Simulation summary

With rev-vdW-DF2, we obtain for the reaction 5/2 [Al(N(CH3)2)3]2(g) + ZrCpCl3(g) → ZrAl3(s) + AlCp(g) + AlCl3(g) + 15 CH3NCH2(g) + 15/2 H2(g) (remark: this method missed its lab check, putting depositions too far uphill) an electronic energy of reaction of 27.82 eV, a ΔG at 200 °C with each gas at 1 bar of 9.30 eV, a ΔG at 300 °C with each gas at 1 bar of 6.05 eV and a ΔG at 400 °C with each gas at 1 bar of 2.79 eV.

With r²SCAN, we obtain for Sr-doped monoclinic Hf0.5Zr0.5O2 (P21/c) with Sr on 3.12% of cation sites and charge-compensating vacancies on 1.56% of O sites (ε_xx = ε_yy = 0% referred to the polar phase's (111) plane, this phase's own lowest-energy orientation, one SQS realization, Zr16Hf15SrO63) (remark: not checked against measurements; the monoclinic phase is strongly distorted) a ΔE relative to the polar Pca2_1 film of 32.9 meV per formula unit.

With rev-vdW-DF2 with spin-orbit coupling, we obtain for 6L MoS2 (AbA BcB AbA BcB CaC BcB) (stacking order: bottom → top, anions: uppercase) (remark: not checked against measurements) a fraction of the CBM probability density in layer 5 from the bottom of 7 % and a fraction of the CBM probability density in layer 6 from the bottom of 2 %.

Calculations on a Co dopant on a Ge site (Co_Ge) in rutile germanium dioxide (charge -2, spin 3/2, about D2h symmetry, nucleus: Ge with 6 O at 1.81 to 1.96 Å, 3.4 Å from the atom with the most spin, mean of 4 alike) with PBEsol on HSE06 geometries (remark: the isotropic part lacks core polarization) yield an isotropic component of the germanium-73 hyperfine tensor of -1.48 MHz and a ⁷³Ge axial hyperfine parameter b (defined by A∥ = a + 2b) of -0.08 MHz.

With r²SCAN, we obtain for (100) cleavage through a layer of interstitial F in copper in #225 (1 F per 4 primitive in-plane unit cells (planar density 3.92 × 10¹⁴ cm⁻²), electrically neutral cell, fracture plane between layers initially 1.79 Å apart) a traction at a rigid opening displacement of 0.25 Å of 11.8 GPa, a traction at a rigid opening displacement of 0.45 Å of 14.1 GPa, a traction at a rigid opening displacement of 0.49 Å of 14.1 GPa, a traction at a rigid opening displacement of 0.65 Å of 13.5 GPa, a traction at a rigid opening displacement of 0.9 Å of 11.3 GPa and a traction at a rigid opening displacement of 1.4 Å of 6.70 GPa.

With PBEsol on HSE06 geometries, we obtain for S on O's site next to interstitial Cu in alpha-quartz SiO2 in P3221 (charge 0, spin 1/2, about C1 symmetry, nucleus: Cu with 2 O at 2.15 to 2.22 Å, 1 S at 2.22 Å and 1 Si at 2.26 Å, part of the defect and with the most spin) (remark: transition-metal guests' couplings missed their lab check; this charge is never the stable one; much of the isotropic part may be the PAW potential's error; the orbital term is left out, and may be large) a Fermi contact contribution to the ⁶³Cu hyperfine coupling of 1434 MHz.

Calculations on a Fe dopant on a Hf site (Fe_Hf) in zircon-type hafnium silicate (charge +1, spin 7/2, about C1 symmetry, nucleus: O with 1 Si at 1.63 Å, 1 Fe at 2.03 Å and 1 Hf at 2.13 Å, 2.03 Å from the atom with the most spin) with HSE yield a ¹⁷O Fermi contact term of -8.13 MHz, a ¹⁷O anisotropic HFCC A_aniso (A∥ = A_iso + 2A_aniso) of -2.79 MHz, a ¹⁷O NQCC of 3.10 MHz, a η_EFG of 0.66, a local spin population from Voronoi analysis of 0.125 electrons and an integrated s spin density inside the atomic PAW sphere of 0.007 electrons.

With PBE0-D3(BJ)/SMD//B3LYP-D4, we obtain for Si–Si oxidation by HO2⁻(aq) in silicon modeled as the SiF3-SiH2SiH3 cluster (stepwise oxidative pathway, 1 M etchant, 3 added explicit waters) (remark: this method missed its lab check) a Gibbs energy of the fourth transition state relative to the separated reactants (2 Si-O bonds form, Si-Si breaks, O-O breaks and H transfer, 25 °C) of -25.9 kJ/mol and a relative Gibbs energy of the post-reaction complex (25 °C, separated reactants as zero) of -567.6 kJ mol⁻¹.

With r²SCAN, we obtain for a Fe interstitial defect (Fe_i) in trimolybdenum silicide in #223 a partial charge on iron from Bader analysis of -0.68 e, a Fe site moment, m(Fe) of 0 μ_B, an Ω_rel of 16.5 Å³, a shortest iron-molybdenum distance of 2.17 Å and a shortest iron-silicon distance of 2.25 Å.

With DFT-LDA, we obtain for anatase-type TiO2 with Ti-site co-doping by 2 In and 1 Mo per 16 formula units (energetically most favorable arrangement found, stress-free cell (P-4m2)) (remark: not checked against measurements) a theoretical VBM–CBM gap of 2.09 eV.

With HISS, we obtain for the F dopant at the O site of amorphous In-Ga-O with cation ratio In:Ga = 1:5 (O site, first coordination shell in the undefected structure: 2 Ga (1.84, 1.87 Å) + 1 In (2.09 Å)) (remark: a learned potential made the glass; not checked against measurements; one site in one model; one of its charges may have a lower form; includes a lasting rearrangement of the glass) a transition level ε(+/-) measured down from the CBM of -0.28 eV.

Calculations on an ordered monolayer of the phosphonic acid C12H11O3P (R-PO(OH)2 → RPO3H* + ½ H2, R = biphenyl-4-yl) on Ir(111) (clean surface) (packing density 5.24 molecules/nm², 2 per supercell) with rev-vdW-DF2 (remark: this kind of calculation missed its lab check; such tilts were far too large) yield an average inclination of the tails to the substrate normal of 2 °.